First-principles data

orthorhombic HfSiTe4 (110) (Cmc2_1, no. 36), d_slab = 11.4 Å by PBE -> avg. NN distance r_NN 2.688 Å, film thickness (nucleus to nucleus) 11.26 Å, shortest interatomic distance d_min 2.504 Å
cubic strontium hafnate (Pm-3m, no. 221) by r2SCAN -> unit cell dimension a 4.106 Å [measured: a = 4.08 Å (perovskite, cubic perovskite cell)]
rhombohedral CsCrS2 (11-20) (R-3m, no. 166), d_slab = 7.3 Å by SCAN -> E_vac − E_CBM 2.4 eV
zinc-blende MgSe (F-43m), (110) surface, 8.4 Å film by PBE+D3(BJ) (remark: doubtful: it includes the strain energy of another functional's geometry) -> E_surf 0.7 J m-2
orthorhombic arsenic (As) (Cmce, no. 64), sheet, 3-layer-thick film by LDA -> cleaving energy 0.5 J m-2
wurtzite cadmium oxide by HSE06 -> calculated largest gap near E_F 1.211 eV, calculated ε(lowest unoccupied) − ε(highest occupied) 1.211 eV [measured: CdO (rock-salt, Fm-3m): band gap = 0.8 eV (298 K, indirect)]
monoclinic Mg2CdZnTe4 (Pm, no. 6), neutral Te on the Mg site (site 1 of 2), 32-atom simulation cell, with respect to the elemental phases by PBE (remark: doubtful: it includes the strain energy of another functional's geometry) -> ΔE_f 3.2 eV
face-centered tetragonal indium, substitutional Pb impurity, on 1 of 27 sublattice sites by LDA (remark: doubtful) -> mean density of states in a window of roughly ±0.4 eV centred on E_F 0.433 states/eV per atom
triclinic K2Li8TaNbO10 (P1, no. 1) by LDA -> volume per atom 10 A^3/atom
orthorhombic FeNiB2 (Amm2, no. 38) by PBEsol -> unit cell dimension a 2.991 Å, unit-cell parameter b 2.855 Å, cell parameter along the c axis 7.271 Å
tetragonal NiPb3P4 (I-42m, no. 121) by r2SCAN -> mean density of states in a window of roughly ±0.2 eV centred on E_F 0.254 states/eV per atom
tetragonal SiS2 (I-42d), (110) surface, 9.7 Å film by LDA -> E_vac − E_CBM 4.5 eV
monoclinic BiSb3Se6 (Cm, no. 8), sheet, 1-layer slab by LDA (remark: doubtful: it includes the strain energy of another functional's geometry) -> formation energy per atom -0.2 eV per atom
orthorhombic TiVO4 (100) (Cmmm, no. 65), d_slab = 6.4 Å by PBE (remark: doubtful) -> mean density of states in a window of roughly ±0.2 eV centred on E_F 0.181 states/eV per atom, DOS spin polarization near E_F 98.74 %
monoclinic MgCdZnO3 (P2_1/m, no. 11), Ga-on-Cd substitution, on 1 of 4 sublattice sites by r2SCAN -> substitution energy E_sub 0.4 eV
AgCuAl2 (R3m), (11-20) surface, 8.6 Å film by r2SCAN -> mean density of states in a window of roughly ±0.2 eV centred on E_F 0.352 states/eV per atom